Simulation summary

## BaAgCuGeS4 in C2
r2SCAN results
ρ: 4.58 g cm⁻³
ΔE vs. competing phases: 21 meV/atom
cohesion energy: 3.98 eV/atom

## Li3MgSiN3 in Pbca
r2SCAN results
ρ: 2.48 g cm⁻³
ΔE vs. competing phases: 57 meV/atom
cohesion energy: 4.12 eV/atom